When an O atom (bonded to 1 In, 1 Ga and 1 Zn; 3.04 Å from the defect) at interstitial H (charge -1; as H on metal; nearest metals Zn at 1.7 Å, In at 1.9 Å, Zn at 2.6 Å, Zn at 3.4 Å and Ga at 3.4 Å) in amorphous form of InGaZnO<sub>4</sub> is calculated with LAK on r2SCAN geometries (remark: such values missed their lab check; a learned potential made the glass; usually not the lowest form at this charge), the ¹⁷O quadrupolar coupling constant C_Q is 3.40 MHz.